Calculated properties

[r2SCAN+rVV10] C₅H₈N₂O₅ (space group No. 2): single-crystal elastic constant C24 = -9.7 GPa, single-crystal elastic constant C25 = -0.5 GPa, single-crystal elastic constant C26 = 16.6 GPa, single-crystal elastic constant C34 = -2.0 GPa, single-crystal elastic constant C35 = 0.9 GPa, single-crystal elastic constant C36 = 0.8 GPa
[r2SCAN meta-GGA] MgZn₁₁Ga (space group No. 12): single-crystal elastic constant C46 = -1.2 GPa
[r2SCAN meta-GGA] Hf₂TaSi₂ (space group No. 127): single-crystal elastic constant C11 = 361 GPa, single-crystal elastic constant C12 = 87.6 GPa, single-crystal elastic constant C13 = 110 GPa, single-crystal elastic constant C33 = 255 GPa, single-crystal elastic constant C44 = 141 GPa, single-crystal elastic constant C66 = 119 GPa
[r2SCAN meta-GGA] ordered CaIn₀.₇₅Al₀.₂₅ (space group No. 123): single-crystal elastic constant C11 = 49.9 GPa, single-crystal elastic constant C12 = 32.4 GPa, single-crystal elastic constant C13 = 32.2 GPa, single-crystal elastic constant C33 = 50.3 GPa, single-crystal elastic constant C44 = 42.5 GPa, single-crystal elastic constant C66 = 42.7 GPa
[r2SCAN meta-GGA] La₂Pt₈As (space group No. 38): single-crystal elastic constant C11 = 278 GPa, single-crystal elastic constant C12 = 117 GPa, single-crystal elastic constant C13 = 137 GPa, single-crystal elastic constant C22 = 228 GPa, single-crystal elastic constant C23 = 138 GPa, single-crystal elastic constant C33 = 247 GPa
[r2SCAN meta-GGA] Ni₂MoGa (space group No. 123): single-crystal elastic constant C11 = 336 GPa, single-crystal elastic constant C12 = 143 GPa, single-crystal elastic constant C13 = 182 GPa, single-crystal elastic constant C33 = 265 GPa, single-crystal elastic constant C44 = 138 GPa, single-crystal elastic constant C66 = 71.2 GPa
[r2SCAN+rVV10] BaSrSn₂Se₄ (space group No. 10): single-crystal elastic constant C11 = 79.7 GPa, single-crystal elastic constant C12 = 25.1 GPa, single-crystal elastic constant C13 = 38.9 GPa, single-crystal elastic constant C22 = 79.0 GPa, single-crystal elastic constant C23 = 38.7 GPa, single-crystal elastic constant C33 = 73.2 GPa
[r2SCAN+U] Sr₃CaNi₂W₂O₁₂ (space group No. 1): single-crystal elastic constant C45 = -1.6 GPa, single-crystal elastic constant C46 = 0.3 GPa, single-crystal elastic constant C56 = 1.5 GPa
[r2SCAN meta-GGA] Ca₂ScSbO₆ (space group No. 12): single-crystal elastic constant C44 = 91.7 GPa, single-crystal elastic constant C55 = 100 GPa, single-crystal elastic constant C66 = 71.4 GPa, single-crystal elastic constant C15 = 1.0 GPa, single-crystal elastic constant C25 = -15.8 GPa, single-crystal elastic constant C35 = -20.3 GPa
[r2SCAN meta-GGA] Sc₃Si₅ (space group No. 43): single-crystal elastic constant C11 = 208 GPa, single-crystal elastic constant C12 = 36.6 GPa, single-crystal elastic constant C13 = 42.5 GPa, single-crystal elastic constant C22 = 204 GPa, single-crystal elastic constant C23 = 50.9 GPa, single-crystal elastic constant C33 = 188 GPa
[r2SCAN meta-GGA] Hf₂RhIr (space group No. 63): single-crystal elastic constant C11 = 258 GPa, single-crystal elastic constant C12 = 140 GPa, single-crystal elastic constant C13 = 192 GPa, single-crystal elastic constant C22 = 288 GPa, single-crystal elastic constant C23 = 156 GPa, single-crystal elastic constant C33 = 286 GPa
[r2SCAN meta-GGA] Cu₅Sc₅O₁₃ (space group No. 1): single-crystal elastic constant C44 = 66.3 GPa, single-crystal elastic constant C55 = 56.9 GPa, single-crystal elastic constant C66 = 49.9 GPa, single-crystal elastic constant C14 = 3.3 GPa, single-crystal elastic constant C15 = 3.8 GPa, single-crystal elastic constant C16 = -9.7 GPa
[r2SCAN+rVV10] C14H20CoN18S2 (space group P-1): single-crystal elastic constant C44 = 7.9 GPa, single-crystal elastic constant C55 = 6.5 GPa, single-crystal elastic constant C66 = 8.8 GPa, single-crystal elastic constant C14 = 0.3 GPa, single-crystal elastic constant C15 = -2.1 GPa, single-crystal elastic constant C16 = -5.7 GPa
[r2SCAN meta-GGA] LaCu₄Si₂ (space group No. 65): single-crystal elastic constant C11 = 222 GPa, single-crystal elastic constant C12 = 88.4 GPa, single-crystal elastic constant C13 = 49.9 GPa, single-crystal elastic constant C22 = 174 GPa, single-crystal elastic constant C23 = 85.9 GPa, single-crystal elastic constant C33 = 219 GPa
[r2SCAN meta-GGA] LiZnP₃O₉ (space group No. 19): single-crystal elastic constant C44 = 32.3 GPa, single-crystal elastic constant C55 = 49.7 GPa, single-crystal elastic constant C66 = 61.0 GPa
[r2SCAN+rVV10] C4H8N10O2 (space group P-1): single-crystal elastic constant C44 = 25.1 GPa, single-crystal elastic constant C55 = 31.8 GPa, single-crystal elastic constant C66 = 18.8 GPa, single-crystal elastic constant C14 = -16.5 GPa, single-crystal elastic constant C15 = -16.7 GPa, single-crystal elastic constant C16 = 9.3 GPa
[r2SCAN meta-GGA] MgIr₂In₂ (space group No. 71): single-crystal elastic constant C44 = 49.7 GPa, single-crystal elastic constant C55 = 56.6 GPa, single-crystal elastic constant C66 = 63.8 GPa
[r2SCAN meta-GGA] PbPd(IO₃)₄ (space group No. 1): single-crystal elastic constant C11 = 36.1 GPa, single-crystal elastic constant C12 = 9.4 GPa, single-crystal elastic constant C13 = 16.9 GPa, single-crystal elastic constant C22 = 63.5 GPa, single-crystal elastic constant C23 = 13.1 GPa, single-crystal elastic constant C33 = 75.7 GPa
[r2SCAN meta-GGA] Co₄Ni₈Pt (space group No. 12): single-crystal elastic constant C11 = 336 GPa, single-crystal elastic constant C12 = 201 GPa, single-crystal elastic constant C13 = 121 GPa, single-crystal elastic constant C22 = 271 GPa, single-crystal elastic constant C23 = 197 GPa, single-crystal elastic constant C33 = 321 GPa
[r2SCAN meta-GGA] Rh₂ZrAl (space group No. 139): single-crystal elastic constant C11 = 261 GPa, single-crystal elastic constant C12 = 163 GPa, single-crystal elastic constant C13 = 162 GPa, single-crystal elastic constant C33 = 264 GPa, single-crystal elastic constant C44 = 89.3 GPa, single-crystal elastic constant C66 = 129 GPa
[r2SCAN+U] Ca₂CrTaO₆ (space group No. 14): single-crystal elastic constant C11 = 306 GPa, single-crystal elastic constant C12 = 141 GPa, single-crystal elastic constant C13 = 103 GPa, single-crystal elastic constant C22 = 318 GPa, single-crystal elastic constant C23 = 102 GPa, single-crystal elastic constant C33 = 351 GPa
[r2SCAN+rVV10] Sr₂MgSbAs (space group No. 36): single-crystal elastic constant C44 = 18.5 GPa, single-crystal elastic constant C55 = 34.8 GPa, single-crystal elastic constant C66 = 32.4 GPa
[r2SCAN+U+rVV10] MnSO4·5H2O (space group P-1): single-crystal elastic constant C45 = -2.4 GPa, single-crystal elastic constant C46 = -2.2 GPa, single-crystal elastic constant C56 = -0.9 GPa
[r2SCAN meta-GGA] CaAuAl (space group No. 129): single-crystal elastic constant C11 = 110 GPa, single-crystal elastic constant C12 = 30.6 GPa, single-crystal elastic constant C13 = 53.2 GPa, single-crystal elastic constant C33 = 96.4 GPa, single-crystal elastic constant C44 = 36.6 GPa, single-crystal elastic constant C66 = 27.1 GPa
[r2SCAN+rVV10] C₁₄H₁₇ClN₂ (space group No. 2): single-crystal elastic constant C45 = -0.3 GPa, single-crystal elastic constant C46 = -0.4 GPa, single-crystal elastic constant C56 = 0.2 GPa
[r2SCAN meta-GGA] Li4SnS4 (space group Pnma): single-crystal elastic constant C44 = 15.6 GPa, single-crystal elastic constant C55 = 17.1 GPa, single-crystal elastic constant C66 = 12.1 GPa
[r2SCAN meta-GGA] BaSnF6 (space group R-3): single-crystal elastic constant C11 = 83.8 GPa, single-crystal elastic constant C12 = 23.0 GPa, single-crystal elastic constant C13 = 15.6 GPa, single-crystal elastic constant C33 = 112 GPa, single-crystal elastic constant C44 = 17.6 GPa, single-crystal elastic constant C14 = -2.3 GPa
[r2SCAN meta-GGA] Sr₂Pd₃P₃ (space group No. 71): single-crystal elastic constant C44 = 47.4 GPa, single-crystal elastic constant C55 = 57.6 GPa, single-crystal elastic constant C66 = 45.4 GPa
[r2SCAN+rVV10] Ba₂ZnScSe₅ (space group No. 36): single-crystal elastic constant C11 = 87.1 GPa, single-crystal elastic constant C12 = 27.2 GPa, single-crystal elastic constant C13 = 37.3 GPa, single-crystal elastic constant C22 = 47.9 GPa, single-crystal elastic constant C23 = 33.0 GPa, single-crystal elastic constant C33 = 59.1 GPa
[r2SCAN meta-GGA] La3MgC (space group C2/m): single-crystal elastic constant C46 = 0.5 GPa
[r2SCAN meta-GGA] Ba₃LaInO₆ (space group No. 167): single-crystal elastic constant C11 = 140 GPa, single-crystal elastic constant C12 = 61.6 GPa, single-crystal elastic constant C13 = 50.4 GPa, single-crystal elastic constant C33 = 220 GPa, single-crystal elastic constant C44 = 36.1 GPa, single-crystal elastic constant C14 = 5.1 GPa
[r2SCAN meta-GGA] Y4MgAgZn2 (space group R-3m): single-crystal elastic constant C11 = 106 GPa, single-crystal elastic constant C12 = 41.3 GPa, single-crystal elastic constant C13 = 32.4 GPa, single-crystal elastic constant C33 = 116 GPa, single-crystal elastic constant C44 = 28.5 GPa, single-crystal elastic constant C14 = -9.3 GPa